First-principles data

A surface Ti atom (bonded to 5 N, and to O of the adsorbate; 0.1 Å above the adsorbate-free surface's top heavy atom; one of 2 alike) beside intact adsorbed O3 on bare TiN(100) (coverage 0.86 per nm²) was studied in r²SCAN ΔSCF on r²SCAN+rVV10 geometries (remark: its lab check passed, but had no case like this; at best metastable, as a reacted form is lower), where its ΔE_B(Ti 2p3/2) relative to the substrate line equals 0.51 eV, its ΔBE_initial(Ti 2p3/2) vs. substrate peak equals 0.45 eV and its Ti 2p3/2 final-state shift vs. the substrate line equals 0.06 eV. Within r²SCAN ΔSCF on r²SCAN+rVV10 geometries, a surface Ti atom (bonded to 8 Si, and to Cl of the adsorbate; level with the adsorbate-free surface's top heavy atom) beside intact adsorbed HCl on bare C54-TiSi2(001) (coverage 0.64 per nm²) (remark: its lab check passed, but had no case like this; the thin slab distorts; the surface is metastable, as it has a lower form; at best metastable, as a reacted form is lower) is found to have a ΔE_B(Ti 2p3/2) relative to the substrate line of 0.53 eV, a ΔBE_initial(Ti 2p3/2) vs. substrate peak of 0.89 eV and a Ti 2p3/2 final-state shift vs. the substrate line of -0.36 eV.